KVOF4 (P21/c)
functional: r2SCAN
∂E_g/∂p: -51.8 meV/GPa
calculated V(dE_g/dV): 1.06 eV
calculated dE_g^dir/d ln V: 1.08 eV
B: 20.5 GPa

ε-Ag2V4O11 (C2/m)
functional: r2SCAN
second-order elastic constant C44: 51.5 GPa
second-order elastic constant C55: 21.2 GPa
second-order elastic constant C66: 24.4 GPa
second-order elastic constant C15: -8.5 GPa
second-order elastic constant C25: -8.9 GPa
second-order elastic constant C35: 1.3 GPa

MgLiAsO4 (Pnma)
functional: r2SCAN
splitting of the top two valence bands: 0.00 eV

ThCe2Si6 (P6/mmm)
functional: r2SCAN
smallest silicon–silicon separation d_min: 2.35 Å
NN Ce–Si separation: 3.15 Å
NN Th–Si separation: 3.16 Å